Rh-Cu compound RhCu in P4/mmm, No. 123 by PBEsol => electronic DOS in a window of about ±0.2 eV centered on the Fermi energy 1.611 states/eV per atom, avg. Fermi velocity v_F 3.002 10⁵ m/s, spin polarization near the Fermi level -12.47 %, maximum local spin moment 0.335 μB, polarization-averaged intraband plasma energy 6.748 eV, basal-plane Drude plasma energy ħω_p 7.169 eV
AgZnGa6 in P4/mmm by PBEsol => electronic DOS in a window of about ±0.2 eV centered on the Fermi energy 0.332 states/eV per atom
ZrNbGe2Sb2 in P4mm, No. 99, biaxial ε_∥ = -1%, (001) plane by LDA => electronic DOS in a window of about ±0.2 eV centered on the Fermi energy 0.280 states/eV per atom, strain energy per atom 3.194 meV atom⁻¹, half-trace of the in-plane stress tensor (compression negative) -2.651 GPa
CoFeSb in P4/nmm by HISS => electronic DOS in a window of about ±0.2 eV centered on the Fermi energy 0.282 states/eV per atom, spin polarization near the Fermi level -11.44 %, maximum local spin moment 3.246 μB
Sr2Ir2AlSi in P4mm, -1.5% biaxial strain in the (001) plane by vdW-DF-cx => electronic DOS in a window of about ±0.2 eV centered on the Fermi energy 0.505 states/eV per atom, strain energy per atom 6.210 meV atom⁻¹, half-trace of the in-plane stress tensor (compression negative) -2.852 GPa
Co-Pd-Ni compound CoPdNi4 in Cmmm, No. 65 by WC => electronic DOS in a window of about ±0.2 eV centered on the Fermi energy 1.418 states/eV per atom, spin polarization near the Fermi level -79.26 %, maximum local spin moment 1.868 μB
V-Ta-Rh compound VTaRh6 in P4/mmm, No. 123 by HSEsol => electronic DOS in a window of about ±0.2 eV centered on the Fermi energy 0.334 states/eV per atom
CaLaMg4 in Imm2, on the lattice of CaLaIn4 by HSE06 => electronic DOS in a window of about ±0.2 eV centered on the Fermi energy 0.899 states/eV per atom
Ni-Zn-Al compound Ni4Zn3Al in I4/mmm, No. 139, under 5 GPa pressure by WC => electronic DOS in a window of about ±0.2 eV centered on the Fermi energy 0.372 states/eV per atom
Ag-Zn compound Ag3Zn in I4/mmm, No. 139 by r2SCAN => electronic DOS in a window of about ±0.2 eV centered on the Fermi energy 0.262 states/eV per atom, avg. Fermi velocity v_F 14.01 10⁵ m/s
B19 WIr by HSE12+SOC => electronic DOS in a window of about ±0.2 eV centered on the Fermi energy 0.437 states/eV per atom, avg. Fermi velocity v_F 6.404 10⁵ m/s
Ru3P2 in P-3m1 by rSCAN => electronic DOS in a window of about ±0.2 eV centered on the Fermi energy 0.469 states/eV per atom